Calculated properties

crystal  space group  system  theory  remark  result
Al2Ga6Te3Se3S2  Pm  -  PBE+D4  -  hole mass (harmonic mean over directions) 0.331 m_e
CdIn2SeS3  P1  -  rSCAN  -  hole mass (harmonic mean over directions) 0.469 m_e
SnZnTe2  R3m  nanosheet, layer number N = 1  LDA  -  hole mass (harmonic mean over directions) 0.177 m_e
Ga3Al2As4Sb  Imm2  -  PBE  -  hole mass (harmonic mean over directions) 0.087 m_e; shear modulus (Hill average) 37.33 GPa; Young's modulus (Hill average) 92.52 GPa
Sc2AlN3  Immm  -  PBEsol  -  hole mass (harmonic mean over directions) 0.396 m_e; shear modulus (Hill average) 159.7 GPa; Young's modulus (Hill average) 386.3 GPa; Poisson's ratio (Hill average) 0.210; longitudinal speed of sound in a polycrystal 10.08 km/s; transverse speed of sound in a polycrystal 6.111 km/s
Zn3CdCl8  R-3m  -  r2SCAN+D3(BJ)  doubtful  hole mass (harmonic mean over directions) 1.438 m_e
Y2TaNbO8  C222  -  PBEsol  doubtful  hole mass (harmonic mean over directions) 2.849 m_e
MgCo2S4  Fd-3m  -  PBEsol  -  hole mass (harmonic mean over directions) 1.561 m_e
AlIn7P6As2  C2  -  PBE  -  hole mass (harmonic mean over directions) 0.100 m_e; shear modulus (Hill average) 31.15 GPa; Young's modulus (Hill average) 79.48 GPa; highest zone-centre vibration of the computed cell 385.4 cm⁻¹; energy of mixing from In4P3As and Al4P3As in the I212121 structure 3.303 meV/atom
CuAl5O8  Pmna  -  PBE+U  doubtful  hole mass (harmonic mean over directions) 2.800 m_e
InAlB4N6  Cm  -  PBEsol  doubtful  hole mass (harmonic mean over directions) 1.038 m_e
Zr2SnPtS8  C2/m  -  PBE+D3(BJ)  -  hole mass (harmonic mean over directions) 0.514 m_e
Pt4SeS3Te4  -  nanosheet  PBE  doubtful  hole mass (harmonic mean over directions) 2.033 m_e
HfPtSSe3  Cm  nanosheet, 4 ML  PBEsol  doubtful: the gap is so narrow that the bands may be inverted  hole mass (harmonic mean over directions) 0.422 m_e
HfGe5N4O6  Cm  -  PBEsol  doubtful  hole mass (harmonic mean over directions) 1.684 m_e
Cs2SnBr2I4  I4/mmm  -  PBE  doubtful  hole mass (harmonic mean over directions) 0.919 m_e